DFT results

r²SCAN+rVV10 predicts that the (0001) surface plane of rhombohedral Cs2CaS2 [#166] has an ionisation energy of 1.61 eV. r²SCAN+D4 gives the (001) surface plane of tetragonal ThNCl [#129] an ionisation energy of 6.03 eV. r2SCAN gives the (10-14) surface of geikielite (MgTiO3) [R-3] an ionisation energy of 7.20 eV. r2SCAN predicts that the (21-31) surface plane of rhombohedral Be2TiO4 [#148] has an ionisation energy of 7.76 eV. r²SCAN+D4 gives the (0001) surface plane of β-HfNCl an ionisation energy of 6.87 eV. r²SCAN+rVV10 predicts that the (010) surface plane of orthorhombic SrBiO2Cl [#63] has an ionisation energy of 6.11 eV. r²SCAN+D4 gives the (001) surface plane of tetragonal ThNBr [#129] an ionisation energy of 6.18 eV.